Ba2B2O5 (P21/c) was studied in r2SCAN shifted to the HSE06 gap, where its refractive index in the long-wavelength limit equals 1.67, its high-frequency dielectric constant ε∞ equals 2.80, its RI at 589 nm equals 1.69, its double refraction at long wavelengths equals 0.057, its 589 nm birefringence equals 0.060 and its Abbe no. equals 58.

MgCdPdO4 (Imma) was studied in r2SCAN shifted to the HSE06 gap, where its refractive index in the long-wavelength limit equals 2.34, its high-frequency dielectric constant ε∞ equals 5.48, its RI at 589 nm equals 2.51, its double refraction at long wavelengths equals 0.221, its 589 nm birefringence equals 0.254 and its direct optical absorption onset E_onset at 1 μm⁻¹ equals 2.63 eV.

LiBrF4 (I-4) was studied in r2SCAN shifted to the HSE06 gap, where its refractive index in the long-wavelength limit equals 1.61, its high-frequency dielectric constant ε∞ equals 2.60, its RI at 589 nm equals 1.64, its double refraction at long wavelengths equals 0.396, its 589 nm birefringence equals 0.425 and its Abbe no. equals 34.

LaAgPF (P4/nmm) was studied in r2SCAN shifted to the HSE06 gap, where its refractive index in the long-wavelength limit equals 3.51, its high-frequency dielectric constant ε∞ equals 12.3, its RI at 589 nm equals 3.96, its double refraction at long wavelengths equals 0.641, its 589 nm birefringence equals 0.218 and its direct optical absorption onset E_onset at 1 μm⁻¹ equals 0.48 eV.